Simulation summary

1. MgZnGeO4 (P4122, #91): DFT-r2SCAN phonon cut-off frequency ν_max 787 1/cm, ω_LO,max at Γ 784 1/cm, average phonon frequency 389 1/cm, Debye temperature from the mean phonon frequency 746 K, maximum phonon gap 116 1/cm, zero-point energy (ZPE) 72.4 meV atom⁻¹
2. RbAuBr2Cl2 (C2/c, #15), for T = 300 K: r2SCAN+rVV10 cutoff frequency for 50% of the phonon heat transport in 100 nm grains 23 1/cm, cutoff frequency for 90% of the phonon heat transport in 100 nm grains 57 1/cm
3. InAsSe3 (Cmc21, #36), hole transport: HSE06 + spin-orbit coupling peak relaxation-time-normalized power factor at 300 K 19 ×10¹⁰ W/(m K² s), peak relaxation-time-normalized power factor at 600 K 40 ×10¹⁰ W/(m K² s), peak relaxation-time-normalized power factor at 900 K 54 ×10¹⁰ W/(m K² s)
4. MoSb2Se (P21/c, #14), XPS Sb 3d signal, reference: antimony, in space group 166: DFT-r2SCAN binding energy with respect to E_F 528.14 eV, ΔBE -0.06 eV, initial-state shift -0.16 eV, core-level shift due to final-state effects 0.10 eV
5. RbBe2PH2 (Cmcm), at 600 K: DFT-r2SCAN κ_ph 2.6 W/(m K), k_L (no isotope scattering) 2.6 W/(m K), κ_L at 100 nm grain size 2.3 W/(m K), phonon thermal diffusivity 1.3 mm²/s, heat capacity at constant volume (C_v) 2.06 MJ/(m³ K), heat-capacity-weighted phonon–phonon linewidth in per cent of frequency 6.3
6. Ba2AgTaO6 (Fm-3m, #225): DFT-r2SCAN vibrational contribution to the free energy at 50 K 50 meV atom⁻¹, vibrational contribution to the free energy at 100 K 47 meV atom⁻¹, vibrational contribution to the free energy at 200 K 34 meV atom⁻¹, vibrational contribution to the free energy at 298 K 11 meV atom⁻¹, vibrational contribution to the free energy at 600 K -98 meV atom⁻¹, vibrational contribution to the free energy at 1000 K -300 meV atom⁻¹
7. Mg4NF5 (C2/m, #12): DFT-r2SCAN vibrational contribution to the free energy at 50 K 61 meV atom⁻¹, vibrational contribution to the free energy at 100 K 60 meV atom⁻¹, vibrational contribution to the free energy at 200 K 52 meV atom⁻¹, vibrational contribution to the free energy at 298 K 36 meV atom⁻¹, vibrational contribution to the free energy at 600 K -49 meV atom⁻¹, vibrational contribution to the free energy at 1000 K -219 meV atom⁻¹
8. Ca2Pd2Ag (Immm, #71): DFT-r2SCAN √⟨u_a²⟩ of Ag at 298 K 0.097 angstrom, rms vibrational amplitude of Ag in the b direction at 298 K 0.108 angstrom, square root of the c-axis mean-square displacement (MSD) of Ag at 298 K 0.155 angstrom